DFT results

α-alumina in R-3c, #167, point defect Pb(Al), charge +1, atom: Al with 6 O at 1.84 to 2.02 Å, 2.9 Å from the defect by PBEsol ΔSCF on r2SCAN geometries (remark: such values missed their lab check, which had only other elements) → core-level Al 2p binding-energy shift (relative to the perfect crystal) 0.50 eV